First-principles data

[OFR2] Au12Ag3Ga [No. 123], neutral gold monovacancy (site 5 of 5), relative to the pure elements, supercell of 32 atoms (remark: doubtful: it includes the strain energy of another functional's geometry): defect formation energy = 0.38 eV
[HSE06] CdZnSSe [Pmm2], neutral Zn vacancy (site 3 of 3), 24-atom cell, from the pure elements (remark: doubtful: it includes the strain energy of another functional's geometry): defect formation energy = 4.78 eV